DFT results

At the r²SCAN level, AlCr3 (#123) shows an atomic volume of 13.3 Å³ per atom.
At the r²SCAN level, BaCaMg2P2F2 (P4/nmm) shows an atomic volume of 20.0 Å³ per atom.